Relaxed structures from a DFT study of these cases:
- a 2-atom Pd cluster on TiN(111), with a full layer of O in the places of the next N
- a single Pd adatom on TiN(111), with a full layer of O in the places of the next N
- a 3-atom Pd cluster on TiN(111), with a full layer of O in the places of the next N
- a 4-atom Pd cluster on TiN(111), with a full layer of O in the places of the next N
- a 5-atom Pd cluster on TiN(111), with a full layer of O in the places of the next N
- a 6-atom Pd cluster on TiN(111), with a full layer of O in the places of the next N

They can include metastable forms and reference structures, such as a clean host or a free molecule. Learned potentials proposed many of the starting structures, and made any amorphous part.

A slab (N36O24Pd4Ti48, net moment 2.3 μB), relaxed in r2SCAN+rVV10 with the first 48 atoms held:
112
Lattice="10.3475 0 0 -5.1737 8.9612 0 0 0 27.7" pbc="T T F"
O 1.725 0 2
O 6.898 0 2
O -0.862 1.494 2
O 4.311 1.494 2
O 1.725 2.987 2
O 6.898 2.987 2
O -0.862 4.481 2
O 4.311 4.481 2
O -3.449 5.974 2
O 1.725 5.974 2
O -0.862 7.468 2
O 4.311 7.468 2
Ti 3.449 0 2.95
Ti 8.623 0 2.95
Ti 0.862 1.494 2.95
Ti 6.036 1.494 2.95
Ti -1.725 2.987 2.95
Ti 3.449 2.987 2.95
Ti 0.862 4.481 2.95
Ti 6.036 4.481 2.95
Ti -1.725 5.974 2.95
Ti 3.449 5.974 2.95
Ti -4.312 7.468 2.95
Ti 0.862 7.468 2.95
N 0 0 4.17
N 5.174 0 4.17
N 2.587 1.494 4.17
N 7.761 1.494 4.17
N 0 2.987 4.17
N 5.174 2.987 4.17
N -2.587 4.481 4.17
N 2.587 4.481 4.17
N 0 5.974 4.17
N 5.174 5.974 4.17
N -2.587 7.468 4.17
N 2.587 7.468 4.17
Ti 1.725 0 5.389
Ti 6.898 0 5.389
Ti -0.862 1.494 5.389
Ti 4.311 1.494 5.389
Ti 1.725 2.987 5.389
Ti 6.898 2.987 5.389
Ti -0.862 4.481 5.389
Ti 4.311 4.481 5.389
Ti -3.449 5.974 5.389
Ti 1.725 5.974 5.389
Ti -0.862 7.468 5.389
Ti 4.311 7.468 5.389
N 3.447 0.002 6.603
N 8.621 0.004 6.611
N 0.859 1.498 6.613
N 6.041 1.494 6.611
N -1.725 2.987 6.613
N 3.452 2.988 6.604
N 0.861 4.477 6.611
N 6.041 4.48 6.613
N -1.727 5.972 6.61
N 3.452 5.973 6.603
N -4.312 7.47 6.604
N 0.863 7.469 6.598
Ti 0 0 7.811
Ti 2.592 1.499 7.812
Ti 7.768 1.507 7.846
Ti -0.012 2.993 7.84
Ti 5.174 2.988 7.811
Ti -2.576 4.474 7.84
Ti 2.592 4.478 7.813
Ti 0.003 5.98 7.798
Ti 5.176 5.981 7.812
Ti -2.591 7.471 7.813
Ti 2.58 7.46 7.808
Ti -0.004 8.951 7.808
N 1.737 2.983 9.049
N 1.735 5.979 9.04
N 6.888 5.983 9.048
N -0.863 7.479 9.04
N 1.723 8.959 9.037
N 4.303 1.493 9.052
N 9.474 1.508 9.089
N 6.916 2.985 9.089
N -0.873 4.462 9.079
N 4.308 4.479 9.054
N 4.315 7.46 9.052
N -3.449 8.957 9.054
Ti 0.874 4.499 10.22
Ti -1.715 5.994 10.22
Ti 3.447 0.003 10.307
Ti 0.862 1.469 10.264
Ti 6 1.489 10.261
Ti 3.435 2.992 10.319
Ti 6.015 4.468 10.264
Ti 3.453 5.974 10.307
Ti -4.3 7.458 10.318
Ti 0.874 7.489 10.257
Ti 3.463 8.928 10.261
Ti 8.605 2.956 10.447
O 2.595 1.499 11.235
O 5.163 2.987 11.232
O 2.599 4.482 11.237
O 5.174 5.984 11.235
O 2.577 7.444 11.232
O -2.591 7.479 11.237
O -0.016 8.941 11.232
O -5.169 8.952 11.232
O 7.683 1.359 11.265
O 0.09 3.008 11.279
O -2.614 4.569 11.279
O 0.015 6 11.26
Pd 8.265 2.367 13.013
Pd 0.193 3.501 13.345
Pd -2.238 4.904 13.345
Pd 0.079 6.11 13.331

A slab (N36O24Pd4Ti48, net moment 1.2 μB), relaxed in r2SCAN+rVV10 with the first 48 atoms held:
112
Lattice="10.3475 0 0 -5.1737 8.9612 0 0 0 27.7" pbc="T T F"
O 1.725 0 2
O 6.898 0 2
O -0.862 1.494 2
O 4.311 1.494 2
O 1.725 2.987 2
O 6.898 2.987 2
O -0.862 4.481 2
O 4.311 4.481 2
O -3.449 5.974 2
O 1.725 5.974 2
O -0.862 7.468 2
O 4.311 7.468 2
Ti 3.449 0 2.95
Ti 8.623 0 2.95
Ti 0.862 1.494 2.95
Ti 6.036 1.494 2.95
Ti -1.725 2.987 2.95
Ti 3.449 2.987 2.95
Ti 0.862 4.481 2.95
Ti 6.036 4.481 2.95
Ti -1.725 5.974 2.95
Ti 3.449 5.974 2.95
Ti -4.312 7.468 2.95
Ti 0.862 7.468 2.95
N 0 0 4.17
N 5.174 0 4.17
N 2.587 1.494 4.17
N 7.761 1.494 4.17
N 0 2.987 4.17
N 5.174 2.987 4.17
N -2.587 4.481 4.17
N 2.587 4.481 4.17
N 0 5.974 4.17
N 5.174 5.974 4.17
N -2.587 7.468 4.17
N 2.587 7.468 4.17
Ti 1.725 0 5.389
Ti 6.898 0 5.389
Ti -0.862 1.494 5.389
Ti 4.311 1.494 5.389
Ti 1.725 2.987 5.389
Ti 6.898 2.987 5.389
Ti -0.862 4.481 5.389
Ti 4.311 4.481 5.389
Ti -3.449 5.974 5.389
Ti 1.725 5.974 5.389
Ti -0.862 7.468 5.389
Ti 4.311 7.468 5.389
N 8.624 0 6.609
N 0.859 1.492 6.606
N 6.039 1.495 6.6
N -1.729 2.993 6.607
N 3.45 2.99 6.598
N 0.861 4.481 6.608
N 6.038 4.486 6.611
N -1.726 5.976 6.614
N 3.455 5.973 6.61
N -4.31 7.468 6.614
N 0.866 7.463 6.607
N -1.726 8.956 6.611
Ti 0.002 0.001 7.825
Ti 5.186 0 7.791
Ti 2.584 1.503 7.791
Ti 7.759 1.499 7.817
Ti -0.006 2.983 7.806
Ti 5.17 2.98 7.807
Ti -2.587 4.492 7.838
Ti 2.59 4.475 7.813
Ti 0.002 5.977 7.825
Ti 5.184 5.985 7.842
Ti -2.593 7.462 7.84
Ti 2.591 7.463 7.814
N 4.322 1.512 9.034
N 9.485 1.491 9.047
N 1.727 2.992 9.047
N 6.897 2.974 9.049
N 4.302 4.472 9.049
N 1.714 -0.001 9.054
N -0.869 4.49 9.071
N -3.441 5.984 9.096
N 1.718 5.974 9.054
N -0.854 7.459 9.059
N 4.321 7.465 9.072
N 1.72 8.958 9.052
Ti 3.475 0.054 10.211
Ti 6.027 4.453 10.237
Ti 0.879 1.511 10.254
Ti 6.056 1.498 10.311
Ti -1.703 2.952 10.276
Ti 3.449 3.005 10.323
Ti 0.843 4.483 10.287
Ti 3.41 5.976 10.275
Ti 6.021 7.437 10.345
Ti 0.851 7.474 10.304
Ti 3.441 8.946 10.269
Ti -1.75 5.968 10.363
O 5.179 0.007 11.231
O 2.599 1.51 11.224
O 7.758 1.485 11.236
O -0.002 2.986 11.242
O 5.158 2.959 11.231
O 2.577 4.465 11.23
O 2.581 7.465 11.235
O -2.522 7.6 11.231
O -0.014 0.047 11.281
O 7.742 4.381 11.269
O 5.099 5.891 11.267
O 0.032 5.976 11.262
Pd -2.133 5.606 12.971
Pd 5.901 6.739 13.072
Pd 0.379 0.346 13.306
Pd -2.303 8.175 13.335

A slab (N36O24Pd4Ti48, net moment 2.8 μB), relaxed in r2SCAN+rVV10 with the first 48 atoms held:
112
Lattice="10.3475 0 0 -5.1737 8.9612 0 0 0 27.7" pbc="T T F"
O 1.725 0 2
O 6.898 0 2
O -0.862 1.494 2
O 4.311 1.494 2
O 1.725 2.987 2
O 6.898 2.987 2
O -0.862 4.481 2
O 4.311 4.481 2
O -3.449 5.974 2
O 1.725 5.974 2
O -0.862 7.468 2
O 4.311 7.468 2
Ti 3.449 0 2.95
Ti 8.623 0 2.95
Ti 0.862 1.494 2.95
Ti 6.036 1.494 2.95
Ti -1.725 2.987 2.95
Ti 3.449 2.987 2.95
Ti 0.862 4.481 2.95
Ti 6.036 4.481 2.95
Ti -1.725 5.974 2.95
Ti 3.449 5.974 2.95
Ti -4.312 7.468 2.95
Ti 0.862 7.468 2.95
N 0 0 4.17
N 5.174 0 4.17
N 2.587 1.494 4.17
N 7.761 1.494 4.17
N 0 2.987 4.17
N 5.174 2.987 4.17
N -2.587 4.481 4.17
N 2.587 4.481 4.17
N 0 5.974 4.17
N 5.174 5.974 4.17
N -2.587 7.468 4.17
N 2.587 7.468 4.17
Ti 1.725 0 5.389
Ti 6.898 0 5.389
Ti -0.862 1.494 5.389
Ti 4.311 1.494 5.389
Ti 1.725 2.987 5.389
Ti 6.898 2.987 5.389
Ti -0.862 4.481 5.389
Ti 4.311 4.481 5.389
Ti -3.449 5.974 5.389
Ti 1.725 5.974 5.389
Ti -0.862 7.468 5.389
Ti 4.311 7.468 5.389
N 8.623 0.003 6.608
N 0.86 1.495 6.608
N 6.034 1.493 6.608
N -1.727 2.991 6.609
N 3.449 2.985 6.608
N 0.864 4.482 6.608
N 6.035 4.48 6.608
N -1.724 5.974 6.608
N 3.453 5.974 6.609
N -4.312 7.469 6.608
N 0.864 7.467 6.608
N -1.727 8.958 6.609
Ti -0.002 0.002 7.824
Ti 2.585 1.49 7.812
Ti 7.759 1.496 7.813
Ti -0.001 2.992 7.812
Ti 5.173 2.986 7.824
Ti 2.59 4.48 7.813
Ti 7.755 4.489 7.829
Ti 0.002 5.974 7.823
Ti 5.183 5.973 7.828
Ti -2.591 7.46 7.829
Ti 2.591 7.469 7.812
Ti -0.003 8.958 7.812
N 1.724 0.008 9.056
N 6.899 0 9.061
N -0.859 1.487 9.057
N 4.315 1.5 9.058
N 1.724 2.988 9.061
N 6.898 2.98 9.056
N -0.855 4.478 9.057
N 4.305 4.477 9.056
N -3.449 5.974 9.064
N 1.717 5.974 9.057
N -0.855 7.471 9.056
N 4.305 7.473 9.057
Ti 3.46 0.018 10.266
Ti 0.867 1.486 10.309
Ti 6.041 1.503 10.31
Ti -1.715 2.971 10.261
Ti 3.455 2.995 10.311
Ti 0.853 4.481 10.317
Ti 6.036 4.48 10.254
Ti -1.723 5.975 10.252
Ti 3.431 5.974 10.261
Ti -4.311 7.469 10.252
Ti 0.853 7.469 10.309
Ti 3.454 8.954 10.318
O -0.005 0.007 11.241
O 5.177 0 11.237
O 2.585 1.497 11.237
O 7.76 1.49 11.237
O 0.004 2.988 11.237
O 5.17 2.981 11.241
O 2.584 4.478 11.237
O 0.008 5.974 11.241
O 2.586 7.472 11.237
O -2.571 4.453 11.27
O 5.142 5.974 11.27
O -2.571 7.496 11.27
Pd -2.719 4.709 13.423
Pd 5.437 5.974 13.423
Pd -2.719 7.239 13.423
Pd -3.449 5.974 15.521

A slab (N36O24Pd4Ti48, net moment 2.4 μB), relaxed in RPBE with the first 48 atoms held:
112
Lattice="10.3475 0 0 -5.1737 8.9612 0 0 0 27.7" pbc="T T F"
O 1.725 0 2
O 6.898 0 2
O -0.862 1.494 2
O 4.311 1.494 2
O 1.725 2.987 2
O 6.898 2.987 2
O -0.862 4.481 2
O 4.311 4.481 2
O -3.449 5.974 2
O 1.725 5.974 2
O -0.862 7.468 2
O 4.311 7.468 2
Ti 3.449 0 2.95
Ti 8.623 0 2.95
Ti 0.862 1.494 2.95
Ti 6.036 1.494 2.95
Ti -1.725 2.987 2.95
Ti 3.449 2.987 2.95
Ti 0.862 4.481 2.95
Ti 6.036 4.481 2.95
Ti -1.725 5.974 2.95
Ti 3.449 5.974 2.95
Ti -4.312 7.468 2.95
Ti 0.862 7.468 2.95
N 0 0 4.17
N 5.174 0 4.17
N 2.587 1.494 4.17
N 7.761 1.494 4.17
N 0 2.987 4.17
N 5.174 2.987 4.17
N -2.587 4.481 4.17
N 2.587 4.481 4.17
N 0 5.974 4.17
N 5.174 5.974 4.17
N -2.587 7.468 4.17
N 2.587 7.468 4.17
Ti 1.725 0 5.389
Ti 6.898 0 5.389
Ti -0.862 1.494 5.389
Ti 4.311 1.494 5.389
Ti 1.725 2.987 5.389
Ti 6.898 2.987 5.389
Ti -0.862 4.481 5.389
Ti 4.311 4.481 5.389
Ti -3.449 5.974 5.389
Ti 1.725 5.974 5.389
Ti -0.862 7.468 5.389
Ti 4.311 7.468 5.389
N 3.45 0 6.642
N 8.621 0.001 6.641
N 0.861 1.496 6.641
N 6.037 1.492 6.642
N -1.725 2.986 6.639
N 3.451 2.989 6.641
N 0.86 4.479 6.641
N 6.038 4.481 6.641
N -1.725 5.972 6.641
N 3.449 5.975 6.643
N -4.311 7.471 6.641
N 0.86 7.465 6.64
Ti -0.002 0.002 7.876
Ti 2.584 1.496 7.866
Ti 7.764 1.499 7.876
Ti -0.009 2.989 7.878
Ti 5.176 2.986 7.876
Ti -2.581 4.474 7.878
Ti 2.58 4.48 7.871
Ti -0.002 5.971 7.88
Ti 5.177 5.973 7.867
Ti -2.584 7.462 7.87
Ti 2.584 7.471 7.874
Ti 0.004 8.96 7.874
N 4.308 1.495 9.133
N 9.486 1.488 9.132
N 1.733 2.985 9.13
N 6.893 2.985 9.132
N -0.861 4.483 9.133
N 4.308 4.48 9.13
N 1.73 5.978 9.13
N 6.892 5.98 9.13
N -0.862 7.474 9.13
N 4.314 7.465 9.132
N -3.448 8.958 9.13
N 1.723 8.958 9.131
Ti -1.723 2.99 10.329
Ti 0.858 1.498 10.376
Ti 6.038 1.488 10.373
Ti 3.457 2.989 10.416
Ti 0.864 4.478 10.352
Ti 6.042 4.48 10.376
Ti -1.728 5.974 10.352
Ti 3.446 5.978 10.39
Ti -4.314 7.475 10.415
Ti 0.863 7.468 10.385
Ti -1.72 8.96 10.389
Ti 3.443 8.96 10.373
O 2.592 1.498 11.358
O 7.752 1.479 11.433
O 0.016 2.981 11.414
O 5.169 2.99 11.361
O 2.596 4.479 11.358
O 7.747 4.492 11.414
O 0.001 5.976 11.432
O 5.175 5.981 11.359
O -2.593 7.475 11.358
O 2.586 7.461 11.366
O -5.169 8.959 11.361
O -0.005 8.957 11.366
Pd 7.914 1.76 13.613
Pd -0.11 5.784 13.622
Pd -0.134 3.104 13.676
Pd -2.419 4.423 13.676

A slab (N36O24Pd4Ti48, net moment 0.6 μB), relaxed in PBEsol with the first 48 atoms held:
112
Lattice="10.3475 0 0 -5.1737 8.9612 0 0 0 27.7" pbc="T T F"
O 1.725 0 2
O 6.898 0 2
O -0.862 1.494 2
O 4.311 1.494 2
O 1.725 2.987 2
O 6.898 2.987 2
O -0.862 4.481 2
O 4.311 4.481 2
O -3.449 5.974 2
O 1.725 5.974 2
O -0.862 7.468 2
O 4.311 7.468 2
Ti 3.449 0 2.95
Ti 8.623 0 2.95
Ti 0.862 1.494 2.95
Ti 6.036 1.494 2.95
Ti -1.725 2.987 2.95
Ti 3.449 2.987 2.95
Ti 0.862 4.481 2.95
Ti 6.036 4.481 2.95
Ti -1.725 5.974 2.95
Ti 3.449 5.974 2.95
Ti -4.312 7.468 2.95
Ti 0.862 7.468 2.95
N 0 0 4.17
N 5.174 0 4.17
N 2.587 1.494 4.17
N 7.761 1.494 4.17
N 0 2.987 4.17
N 5.174 2.987 4.17
N -2.587 4.481 4.17
N 2.587 4.481 4.17
N 0 5.974 4.17
N 5.174 5.974 4.17
N -2.587 7.468 4.17
N 2.587 7.468 4.17
Ti 1.725 0 5.389
Ti 6.898 0 5.389
Ti -0.862 1.494 5.389
Ti 4.311 1.494 5.389
Ti 1.725 2.987 5.389
Ti 6.898 2.987 5.389
Ti -0.862 4.481 5.389
Ti 4.311 4.481 5.389
Ti -3.449 5.974 5.389
Ti 1.725 5.974 5.389
Ti -0.862 7.468 5.389
Ti 4.311 7.468 5.389
N 3.448 0 6.589
N 8.62 0.004 6.596
N 0.859 1.498 6.598
N 6.04 1.493 6.596
N -1.724 2.988 6.6
N 3.45 2.988 6.59
N 0.859 4.478 6.598
N 6.041 4.48 6.598
N -1.725 5.97 6.598
N 3.45 5.973 6.589
N -4.311 7.469 6.59
N 0.862 7.467 6.587
Ti 2.591 1.495 7.786
Ti 7.767 1.505 7.814
Ti -0.009 2.989 7.813
Ti 5.173 2.986 7.784
Ti -2.581 4.474 7.813
Ti 2.586 4.479 7.789
Ti 0.003 5.98 7.783
Ti 5.173 5.978 7.786
Ti -2.588 7.466 7.789
Ti 2.582 7.461 7.786
Ti -0.004 8.953 7.786
Ti 5.173 8.959 7.784
N 4.305 1.493 9.016
N 9.473 1.505 9.05
N 1.734 2.985 9.014
N 6.914 2.983 9.05
N -0.873 4.461 9.049
N 4.311 4.479 9.014
N 1.735 5.978 9.01
N 6.891 5.981 9.013
N -0.865 7.479 9.01
N 4.314 7.462 9.016
N -3.45 8.96 9.014
N 1.723 8.959 9.003
Ti 0.866 1.47 10.228
Ti 6.005 1.49 10.22
Ti 0.877 4.5 10.191
Ti 6.014 4.472 10.228
Ti -1.715 5.997 10.191
Ti 0.873 7.487 10.223
Ti 3.461 8.933 10.22
Ti 3.45 0.002 10.256
Ti 3.438 2.99 10.263
Ti 3.451 5.976 10.256
Ti -4.303 7.459 10.263
Ti 8.609 2.962 10.375
O 7.683 1.36 11.235
O 2.599 1.496 11.186
O 0.092 2.991 11.228
O 5.16 2.987 11.184
O 2.609 4.478 11.189
O -2.629 4.562 11.228
O 0.018 6.006 11.238
O 5.17 5.986 11.186
O 2.583 7.447 11.189
O -2.6 7.485 11.189
O -5.167 8.95 11.184
O -0.017 8.948 11.188
Pd 8.288 2.407 12.925
Pd 0.201 3.584 13.207
Pd -2.171 4.954 13.207
Pd 0.139 6.215 13.251

A slab (N36O24Pd4Ti48, net moment 2.6 μB), relaxed in RPBE with the first 48 atoms held:
112
Lattice="10.3475 0 0 -5.1737 8.9612 0 0 0 27.7" pbc="T T F"
O 1.725 0 2
O 6.898 0 2
O -0.862 1.494 2
O 4.311 1.494 2
O 1.725 2.987 2
O 6.898 2.987 2
O -0.862 4.481 2
O 4.311 4.481 2
O -3.449 5.974 2
O 1.725 5.974 2
O -0.862 7.468 2
O 4.311 7.468 2
Ti 3.449 0 2.95
Ti 8.623 0 2.95
Ti 0.862 1.494 2.95
Ti 6.036 1.494 2.95
Ti -1.725 2.987 2.95
Ti 3.449 2.987 2.95
Ti 0.862 4.481 2.95
Ti 6.036 4.481 2.95
Ti -1.725 5.974 2.95
Ti 3.449 5.974 2.95
Ti -4.312 7.468 2.95
Ti 0.862 7.468 2.95
N 0 0 4.17
N 5.174 0 4.17
N 2.587 1.494 4.17
N 7.761 1.494 4.17
N 0 2.987 4.17
N 5.174 2.987 4.17
N -2.587 4.481 4.17
N 2.587 4.481 4.17
N 0 5.974 4.17
N 5.174 5.974 4.17
N -2.587 7.468 4.17
N 2.587 7.468 4.17
Ti 1.725 0 5.389
Ti 6.898 0 5.389
Ti -0.862 1.494 5.389
Ti 4.311 1.494 5.389
Ti 1.725 2.987 5.389
Ti 6.898 2.987 5.389
Ti -0.862 4.481 5.389
Ti 4.311 4.481 5.389
Ti -3.449 5.974 5.389
Ti 1.725 5.974 5.389
Ti -0.862 7.468 5.389
Ti 4.311 7.468 5.389
N 8.623 0.002 6.64
N 0.86 1.494 6.64
N 6.034 1.493 6.64
N -1.727 2.991 6.641
N 3.45 2.985 6.64
N 0.864 4.482 6.64
N 6.036 4.481 6.64
N -1.725 5.974 6.641
N 3.454 5.974 6.641
N -4.312 7.468 6.641
N 0.864 7.466 6.64
N -1.727 8.957 6.641
Ti -0.001 0.001 7.877
Ti 2.585 1.489 7.867
Ti 7.759 1.497 7.867
Ti -0.002 2.991 7.866
Ti 5.174 2.987 7.878
Ti -2.592 4.488 7.883
Ti 2.591 4.481 7.867
Ti 0.001 5.974 7.877
Ti 5.183 5.974 7.882
Ti -2.591 7.46 7.883
Ti 2.591 7.468 7.866
Ti -0.003 8.957 7.866
N 1.723 0.005 9.131
N 6.899 0 9.132
N -0.861 1.491 9.13
N 4.313 1.497 9.13
N 1.724 2.988 9.132
N 6.897 2.982 9.131
N -0.857 4.479 9.131
N 4.308 4.477 9.131
N -3.449 5.974 9.14
N 1.721 5.974 9.13
N -0.857 7.469 9.131
N 4.307 7.472 9.131
Ti 3.455 0.01 10.363
Ti 0.866 1.488 10.398
Ti 6.039 1.501 10.399
Ti -1.719 2.978 10.359
Ti 3.454 2.993 10.399
Ti 0.855 4.481 10.405
Ti 6.037 4.483 10.357
Ti -1.727 5.974 10.355
Ti 3.439 5.974 10.359
Ti -4.31 7.466 10.355
Ti 0.855 7.468 10.398
Ti 3.453 8.955 10.405
O -0.007 0.011 11.361
O 5.178 -0.001 11.358
O 2.584 1.497 11.358
O 7.758 1.49 11.358
O 0.004 2.989 11.358
O 5.168 2.977 11.361
O -2.574 4.458 11.414
O 2.585 4.477 11.358
O 0.012 5.974 11.361
O 5.148 5.974 11.414
O -2.574 7.491 11.414
O 2.586 7.472 11.358
Pd -2.699 4.675 13.673
Pd 5.398 5.974 13.673
Pd -2.699 7.274 13.673
Pd -3.449 5.974 15.814

A slab (N36O24Pd4Ti48, net moment 1 μB), relaxed in PBEsol with the first 48 atoms held:
112
Lattice="10.3475 0 0 -5.1737 8.9612 0 0 0 27.7" pbc="T T F"
O 1.725 0 2
O 6.898 0 2
O -0.862 1.494 2
O 4.311 1.494 2
O 1.725 2.987 2
O 6.898 2.987 2
O -0.862 4.481 2
O 4.311 4.481 2
O -3.449 5.974 2
O 1.725 5.974 2
O -0.862 7.468 2
O 4.311 7.468 2
Ti 3.449 0 2.95
Ti 8.623 0 2.95
Ti 0.862 1.494 2.95
Ti 6.036 1.494 2.95
Ti -1.725 2.987 2.95
Ti 3.449 2.987 2.95
Ti 0.862 4.481 2.95
Ti 6.036 4.481 2.95
Ti -1.725 5.974 2.95
Ti 3.449 5.974 2.95
Ti -4.312 7.468 2.95
Ti 0.862 7.468 2.95
N 0 0 4.17
N 5.174 0 4.17
N 2.587 1.494 4.17
N 7.761 1.494 4.17
N 0 2.987 4.17
N 5.174 2.987 4.17
N -2.587 4.481 4.17
N 2.587 4.481 4.17
N 0 5.974 4.17
N 5.174 5.974 4.17
N -2.587 7.468 4.17
N 2.587 7.468 4.17
Ti 1.725 0 5.389
Ti 6.898 0 5.389
Ti -0.862 1.494 5.389
Ti 4.311 1.494 5.389
Ti 1.725 2.987 5.389
Ti 6.898 2.987 5.389
Ti -0.862 4.481 5.389
Ti 4.311 4.481 5.389
Ti -3.449 5.974 5.389
Ti 1.725 5.974 5.389
Ti -0.862 7.468 5.389
Ti 4.311 7.468 5.389
N 8.624 0.002 6.593
N 0.86 1.493 6.593
N 6.034 1.494 6.593
N -1.728 2.993 6.596
N 3.45 2.986 6.594
N 0.863 4.483 6.593
N 6.037 4.482 6.595
N -1.726 5.974 6.595
N 3.456 5.974 6.596
N -4.311 7.466 6.595
N 0.863 7.466 6.594
N -1.728 8.955 6.595
Ti 0 -0.001 7.798
Ti 2.585 1.491 7.787
Ti 7.759 1.496 7.787
Ti -0.001 2.991 7.786
Ti 5.174 2.988 7.799
Ti -2.592 4.488 7.808
Ti 2.589 4.48 7.787
Ti -0.001 5.974 7.798
Ti 5.183 5.974 7.808
Ti -2.591 7.46 7.809
Ti 2.59 7.469 7.786
Ti -0.002 8.958 7.787
N 1.723 0.007 9.022
N 6.899 0 9.022
N -0.859 1.488 9.018
N 4.315 1.5 9.018
N 1.724 2.987 9.022
N 6.897 2.98 9.022
N -0.855 4.479 9.022
N 4.306 4.476 9.023
N -3.449 5.974 9.039
N 1.718 5.974 9.018
N -0.855 7.47 9.022
N 4.306 7.473 9.022
Ti 3.461 0.02 10.223
Ti -1.714 2.969 10.219
Ti 6.034 4.477 10.222
Ti -1.72 5.974 10.221
Ti 3.428 5.974 10.219
Ti -4.313 7.471 10.221
Ti 0.867 1.488 10.26
Ti 6.04 1.501 10.26
Ti 3.453 2.994 10.261
Ti 0.855 4.481 10.266
Ti 0.855 7.469 10.26
Ti 3.453 8.955 10.266
O -0.009 0.015 11.194
O 5.181 -0.001 11.188
O 2.583 1.499 11.188
O 7.757 1.487 11.188
O 0.007 2.988 11.188
O 5.165 2.972 11.194
O -2.566 4.444 11.243
O 2.583 4.474 11.188
O 0.018 5.974 11.194
O 5.132 5.974 11.243
O -2.566 7.504 11.243
O 2.584 7.475 11.188
Pd -2.714 4.7 13.29
Pd 5.427 5.974 13.29
Pd -2.714 7.248 13.29
Pd -3.449 5.974 15.347

A slab (N36O24Pd5Ti48, net moment 2.5 μB), relaxed in r2SCAN+rVV10 with the first 48 atoms held:
113
Lattice="10.3475 0 0 -5.1737 8.9612 0 0 0 27.7" pbc="T T F"
O 1.725 0 2
O 6.898 0 2
O -0.862 1.494 2
O 4.311 1.494 2
O 1.725 2.987 2
O 6.898 2.987 2
O -0.862 4.481 2
O 4.311 4.481 2
O -3.449 5.974 2
O 1.725 5.974 2
O -0.862 7.468 2
O 4.311 7.468 2
Ti 3.449 0 2.95
Ti 8.623 0 2.95
Ti 0.862 1.494 2.95
Ti 6.036 1.494 2.95
Ti -1.725 2.987 2.95
Ti 3.449 2.987 2.95
Ti 0.862 4.481 2.95
Ti 6.036 4.481 2.95
Ti -1.725 5.974 2.95
Ti 3.449 5.974 2.95
Ti -4.312 7.468 2.95
Ti 0.862 7.468 2.95
N 0 0 4.17
N 5.174 0 4.17
N 2.587 1.494 4.17
N 7.761 1.494 4.17
N 0 2.987 4.17
N 5.174 2.987 4.17
N -2.587 4.481 4.17
N 2.587 4.481 4.17
N 0 5.974 4.17
N 5.174 5.974 4.17
N -2.587 7.468 4.17
N 2.587 7.468 4.17
Ti 1.725 0 5.389
Ti 6.898 0 5.389
Ti -0.862 1.494 5.389
Ti 4.311 1.494 5.389
Ti 1.725 2.987 5.389
Ti 6.898 2.987 5.389
Ti -0.862 4.481 5.389
Ti 4.311 4.481 5.389
Ti -3.449 5.974 5.389
Ti 1.725 5.974 5.389
Ti -0.862 7.468 5.389
Ti 4.311 7.468 5.389
N 8.626 -0.001 6.613
N 0.86 1.492 6.609
N 6.04 1.493 6.605
N -1.726 2.99 6.605
N 3.451 2.987 6.601
N 0.861 4.482 6.604
N 6.036 4.484 6.612
N -1.728 5.979 6.612
N 3.452 5.972 6.611
N -4.312 7.469 6.614
N 0.862 7.466 6.605
N -1.727 8.959 6.612
Ti 0.009 0 7.837
Ti 2.585 1.501 7.806
Ti 7.765 1.502 7.82
Ti -0.004 2.987 7.815
Ti 5.168 2.98 7.812
Ti -2.584 4.481 7.821
Ti 2.584 4.468 7.814
Ti 0.003 5.974 7.814
Ti 5.178 5.987 7.836
Ti -2.599 7.473 7.84
Ti 2.582 7.466 7.805
Ti 0.004 8.959 7.808
N 4.322 1.498 9.044
N 1.726 2.995 9.044
N 4.311 4.481 9.044
N 1.721 5.981 9.048
N -0.85 7.465 9.05
N 9.476 1.499 9.051
N 6.896 2.98 9.054
N -0.864 4.481 9.052
N 6.889 5.987 9.086
N 4.325 7.463 9.082
N -3.458 8.94 9.077
N 1.719 8.959 9.055
Ti 3.463 0.024 10.232
Ti 0.869 1.504 10.204
Ti 6.046 1.501 10.314
Ti 3.456 3.008 10.272
Ti 8.619 2.983 10.29
Ti 0.861 4.493 10.266
Ti 6.049 4.453 10.26
Ti -1.719 5.95 10.278
Ti 3.415 5.965 10.275
Ti 0.851 7.473 10.321
Ti 3.433 8.953 10.268
Ti 6.038 7.431 10.423
O 5.186 0.001 11.241
O 7.76 1.494 11.236
O 5.164 2.967 11.235
O -2.579 4.479 11.241
O 2.577 4.467 11.232
O 0.009 5.981 11.24
O 2.577 7.466 11.23
O 10.313 0.051 11.261
O 2.607 1.522 11.261
O -0.007 3.007 11.289
O 5.096 5.869 11.275
O -2.491 7.484 11.271
Pd 5.843 6.775 13.029
Pd 0.281 0.329 13.339
Pd -2.342 8.107 13.312
Pd 2.599 1.755 13.355
Pd 0.26 2.925 13.361
